Simulation summary

Hf₃Si₂ on top of diamond (110) by r²SCAN → interfacial energy 3.87 J m-2
In0.125Al0.875N/Al0.375Ga0.625N on AlN(0001) by HSE06 with spin–orbit coupling (remark: this method failed a lab check: barrier for holes) → ΔE_v (In₀.₁₂₅Al₀.₈₇₅N relative to Al₀.₃₇₅Ga₀.₆₂₅N) -0.182 eV
PtTeSe/In2Se3-oct heterobilayer by r2SCAN+rVV10 with HSE06 band edges (remark: this method failed a lab check: barrier for holes) → ΔE_v (In₂Se₃-oct relative to PtTeSe) -1.160 eV
ScSi on top of Si (100), with Er segregation by r²SCAN → interfacial energy 0.60 J m-2